First-principles data

amorphous SiO2 with 4.1 OH per nm², band of the Si-O stretch of OH bonded to Si (3 modes per cell) at the reacting site before the step O-H* + SiMe3Cl → O-SiMe3* + HCl, 1.5 nm² cell by r2SCAN+rVV10 (remark: not checked against measurements; one small patch, and a learned potential made the glass) -> IIR per cell (E ⊥ surface) 240 km/mol
(0001) face of beta-Si3N4 carrying 6.0 NH2 sites and 6.0 NH sites per nm², band of the antisymmetric N-H stretch of NH2 bonded to Si (one mode per cell) at the reacting site after the step N-HfCl(NH2)2* + NH3 → N-Hf(NH2)3* + HCl (earlier: HfCl4 binds at N-H and loses Cl as HCl, then NH3 replaces the grafted group's Cl with NH2, releasing HCl (twice)), 1.5 nm² cell by GGA-PBEsol (remark: not checked against measurements; the product may have lower forms; rough, from few k-points) -> infrared band strength per cell, summed over the two in-plane axes 33 km/mol
Si(001)-(2×1) surface terminated with hydrogen except at the reaction site, band of the Si-Cl stretch of Cl bonded to Si (one mode per cell) at the reacting site before the step Cl* + H* → HCl(g) (with one atom from each of two neighbouring top atoms that aren't dimerised (SiH-Cl and GeH-H); each site atom also has an outer H), 2.4 nm² cell by GGA-PBEsol (remark: not checked against measurements; rough, from few k-points) -> infrared band strength per cell, summed over the two in-plane axes 8.6 km/mol